HfK$_2$TeO$_6$ (Fm$\bar{3}$m, #225), +1.2% axial strain in the [001] direction / r2SCAN-L / total energy per atom referenced to zero strain: 1.767 meV atom⁻¹ / longitudinal stress in uniaxial tension (+) or compression (−): 4.027 GPa
monoclinic zinc molybdenum oxide, +3% axial strain in the [001] direction / PBEsol / total energy per atom referenced to zero strain: 5.549 meV atom⁻¹ / longitudinal stress in uniaxial tension (+) or compression (−): 5.515 GPa
Lu2InSn3O6 (C2/m), -3% biaxial strain in the (010) plane / N12 (remark: doubtful) / total energy per atom referenced to zero strain: 22.04 meV atom⁻¹
Al$_3$NPAs (Imm2, #44), (001) plane strained biaxially by -3% / PBEsol / total energy per atom referenced to zero strain: 14.04 meV atom⁻¹ / mean in-plane stress σ$_∥$ (positive = tensile): -4.434 GPa
MgHg6Se5Te2 (R3m), -0.8% biaxial strain in the (0001) plane / r2SCAN / total energy per atom referenced to zero strain: 0.972 meV atom⁻¹ / mean in-plane stress σ$_∥$ (positive = tensile): -0.632 GPa
Y2O2Se (P-3m1), -2% uniaxial strain along [11-20] / PET-OMAD-S (machine-learned potential) / total energy per atom referenced to zero strain: 3.172 meV atom⁻¹ / longitudinal stress in uniaxial tension (+) or compression (−): -3.009 GPa
barium metagermanate (BaGeO$_3$) (R$\bar{3}$, #148), (11$\bar{2}$0) plane strained biaxially by +1% / PBEsol / total energy per atom referenced to zero strain: 1.305 meV atom⁻¹ / mean in-plane stress σ$_∥$ (positive = tensile): 1.465 GPa
ordered In$_{0.75}$Al$_{0.25}$P$_{0.75}$As$_{0.25}$ (Amm2, #38), (010) plane strained biaxially by +2.4% / r2SCAN+D3(BJ)-ATM / total energy per atom referenced to zero strain: 12.43 meV atom⁻¹ / mean in-plane stress σ$_∥$ (positive = tensile): 3.289 GPa
ordered Mg$_{0.75}$Zn$_{0.25}$O (C2/m, #12), (100) plane strained biaxially by -1.5% / PBEsol / total energy per atom referenced to zero strain: 5.467 meV atom⁻¹ / mean in-plane stress σ$_∥$ (positive = tensile): -6.062 GPa
R-diniobium pentoxide, +1% axial strain in the [010] direction / TM / total energy per atom referenced to zero strain: 0.842 meV atom⁻¹ / longitudinal stress in uniaxial tension (+) or compression (−): 2.111 GPa
FeCo$_2$ (C2/c, #15), +2.4% uniaxial deformation along [010], cell otherwise fixed / SevenNet-0 (machine-learned potential) / total energy per atom referenced to zero strain: 4.138 meV atom⁻¹ / longitudinal stress in uniaxial tension (+) or compression (−): 4.977 GPa
Ruddlesden-Popper dibarium stannate, +1.6% biaxial strain parallel to (001), zero out-of-plane strain / PBEsol / total energy per atom referenced to zero strain: 6.055 meV atom⁻¹ / mean in-plane stress σ$_∥$ (positive = tensile): 3.579 GPa